| Compound | Space group | System | Theory | Remark | Result | observed |
|---|---|---|---|---|---|---|
| CdMgSSe | P-4m2 | - | PET-MAD-S 1.6 (machine-learned potential) | without LO-TO splitting | top zone-centre optical mode 357 cm^-1 | - |
| rhombohedral Al4C3 | R-3m | +5.4% shear strain between [0001] and [11-20] | HSE06 hybrid DFT | - | calculated Eg 2.02 eV | unstrained Al4C3 (R-3m): band gap = 3.0 eV (approximate value) |
| BeAg2SnTe4 | I-4 | - | MACE-MPA-0 (machine-learned potential) | - | modulus of rigidity (Hill average) 14.02 GPa; Hill Young's modulus EH 37.70 GPa; elastic stiffness c11 51.39 GPa; elastic stiffness c12 34.78 GPa; elastic stiffness c13 34.95 GPa; elastic stiffness c33 50.92 GPa | - |
| Pt3TeS2Se3 | No. 8 | -2% uniaxial strain along [010] | r²SCAN+D3(BJ) | - | longest S–X distance (X = first-shell neighbor) 2.439 Å; average Poisson strain 1.307 % | - |
| Sc4PSe3 | Pm-3m | +1% biaxial strain in the (111) plane | DFT (PBEsol) | - | lowest ω_opt(Γ) (< 0 if imaginary) 71.66 cm^-1 | - |
| MoTaNb2W4 | No. 12 | - | DFT (PBEsol) | without LO-TO splitting | top zone-centre optical mode 281 cm^-1 | - |
| SnHf2SiO8 | No. 10 | - | DFT (PBEsol) | - | transverse acoustic velocity vT in polycrystalline form 3.651 km s⁻¹; θD from the mean sound velocity 541.5 K | - |
| Sc2S3 | No. 12 | -2.25% uniaxial strain along [010] | WC | - | volume per atom 20.4 Å³ per atom | - |